formula & system & method & remark & vertical CTL from q = +2 to q = +1 with respect to the InAs VBM [eV] & relaxation energy after the vertical transition from charge +2 to +1 [eV] & total mass-weighted displacement, +2/+1 [amu^½ Å] \\
\hline
As-vacancy defect close to the HfO$_{2}$-on-InAs(001) interface (InAs termination: In) & IF 1, upper cation-terminated (001) InAs face against HfO$_{2}$, depth 1.9 Å in InAs, NN: 4 In & HSE06 & one site in one model; a metastable level; not converged with the cell's size; this method missed its lab check; includes rebonding & 0.70 & 0.70 & 13.6 \\